Simulation summary

1. Si(100)-(2×1), with one OH and one H on each dimer, and every OH on the same side of the row, C atom (in a molecule with no bond to the surface; bonded to 3 H and S) of intact adsorbed MeSO3H, coverage 0.85 per nm²: r2SCAN ΔSCF on r2SCAN+rVV10 geometries (remark: not checked against measurements; the surface is metastable, as it has a lower form; at best metastable, as a reacted form is lower) shift in carbon 1s binding energy from that of carbon bonded to 3 H and S in methanesulphonic acid vapour -1.09 eV, initial-state part of the C 1s shift (relative to C bonded to 3 H and S in gaseous MeSO3H) 0.09 eV, final-state (screening) part of the C 1s shift (relative to C bonded to 3 H and S in gaseous MeSO3H) -1.18 eV
2. Mo((CH3)3CN)2(N(CH3)2)2* → Mo((CH3)3CN)2(CH3NCH2)(N(CH3)2)* + H* on Mo(110) with 4.6 CO/nm² preadsorbed, 1.75 nm² surface supercell: harmonic transition-state theory on rev-vdW-DF2 (remark: this method missed its lab check on clean surfaces' barriers; any barrier to entering the layer is left out; may be too fast, as any rise to the separated fragments isn't counted) log10 of the reactive sticking coefficient at 300 °C, neglecting site blocking by the layer 0.0
3. the reaction W(CH3)6(g) + 2 SiH3N(CH3)2(g) → WSi2(s) + 2 CH3NCH2(g) + 4 H2(g) + 6 CH3(g): CCSD(T) with measured sublimation enthalpies and rev-vdW-DF2's formation energy of the solid ΔH_rxn(298 K) 7.46 eV
4. I transfer to the surface (AlI3* → AlI2* + I*) on the Al-terminated Al3Ti(110) slab with a preadsorbed F layer of 15.0 atoms nm⁻², 1.4 nm² surface supercell: RPBE//rev-vdW-DF2 (remark: the surface itself rearranges; it may split as it lands; the layer has a lower arrangement that the search missed; the layer rearranges into a higher form than its reference, and a lower one may exist; may include a further rebuilding of the surface; only an estimate, as no saddle converged) forward activation barrier from the adsorbed reactant 1.90 eV
5. glassy In2O3, In atom (bonded to 5 O; to 4 O without the defect; 2.54 Å from the defect) at interstitial H (charge -1; as a hydroxyl; nearest metals In at 2.5 Å, In at 2.6 Å, In at 2.8 Å, In at 2.9 Å and In at 3.0 Å): LAK on r2SCAN geometries (remark: such values missed their lab check, which had only other elements; a learned potential made the glass; it may ionize in a larger cell; metals trap two of the electrons, and in HSE06 such forms are almost never as stable as charge +1; includes a lasting rearrangement of the glass) C_Q(¹¹⁵In) -251 MHz
6. the gas-phase oxidative addition Cu(hfac) + SiH2Cl2 → CuH(SiHCl2)(hfac), hfac: hexafluoroacetylacetonate: r2SCAN-D4//ωB97X-D3(BJ) (remark: the same calculation in ωB97M-V missed its lab check on transition metals' reaction enthalpies; a species has a lower, rearranged form; a species is a high-lying triplet, not what would really form) 298 K reaction enthalpy 140.1 kJ/mol
7. B1 N1 in F-43m, iron substitutional on boron, charge -1, spin 2, about D2d symmetry, nucleus: N with 4 B at 1.54 to 1.57 Å, 3.99 Å from the atom with the most spin, mean of 8 alike: PBEsol on HSE06 geometries (remark: not a gapped ground state in this method) ¹⁴N Fermi contact hyperfine constant 1.29 MHz, nitrogen-14 anisotropic hyperfine parameter (A∥ − a)/2 0.20 MHz, ¹⁴N quadrupole coupling constant e²qQ/h -0.47 MHz, net unpaired spin inside the atomic Voronoi polyhedron 0.010 electrons
8. a-InGaZnO (In:Ga:Zn = 1:4:1), Zn atom (neighbours O at 1.88, 1.89, 2.06 and 2.49 Å; nearest metal Ga at 2.92 Å; 2.95 Å from the defect) at interstitial H (charge +1; as a hydroxyl; nearest metals Ga at 2.3 Å, Ga at 2.6 Å, In at 2.7 Å, Zn at 3.0 Å and Ga at 3.2 Å): r²SCAN (remark: not checked against measurements; a learned potential made the glass; without the cell's charged background, about 0.2 eV higher per unit of positive charge; with the core hole its sign may differ) Zn 1s BE shift (initial state only) vs. mean Zn BE of the defect-free film 1.08 eV, initial-state chemical shift of the Zn 1s XPS binding energy from the same atom's defect-free value 0.52 eV
9. a single Ta adatom on Zn(0001): transition-state theory on RPBE with r2SCAN+rVV10's prefactor (remark: the same calculation in r2SCAN+rVV10 missed its lab check on barriers) hopping rate per path in the easiest direction at 25 °C 4.2e-06 s⁻¹, hopping rate per path in the easiest direction at 100 °C 0.018 s⁻¹, hopping rate per path in the easiest direction at 250 °C 240 s⁻¹, hopping rate per path in the easiest direction at 400 °C 46000 s⁻¹
10. interstitial O near the orthorhombic Hf0.5Zr0.5O2(100)/amorphous SiO2 interface, 3.0 Å into the orthorhombic Hf0.5Zr0.5O2 from interface 2, bonded to 1 Hf + 2 Zr at charge +1, bonded to 1 Hf + 2 Zr at charge -2, Fermi level at the VBM of orthorhombic Hf0.5Zr0.5O2, against O2 molecules: r²SCAN (remark: one site in one model; the defect moves or rebonds away from this site; its depth differs with its charge; not checked against measurements) formation energy of the -1 charge state 3.18 eV, formation energy of the -2 charge state 4.28 eV
11. reaction Ge(GeH3)(OH)2-GeH3 + OH⁻ (Ge-Ge cleavage, aqueous, Ge cluster model), 4 extra explicit H2O, [etchant] = 1 M, associative pathway: PBE0-D3(BJ)/SMD//B3LYP-D4 (remark: this method missed its lab check; the change with temperature is unreliable; ωB97M-V's barriers for Ge and SiGe are far above those from measured etch rates) common logarithm of the transition-state theory (TST) rate per bond per second in 1 molar etchant at 80 °C 1.3
12. bare β-Si3N4(0001), Ge atom (bonded to 4 H) of intact adsorbed GeH4, coverage 0.67 per nm²: HSE06 ΔSCF on r2SCAN+rVV10 geometries (remark: its lab check passed, but had no case like this; the surface is metastable, as it has a lower form; a 3p hole stands in for the 3d one; at best metastable, as a reacted form is lower) Ge 3d5/2 binding energy (referenced to the vacuum level of the adsorbate-free surface, calibrated to one measured line) 36.73 eV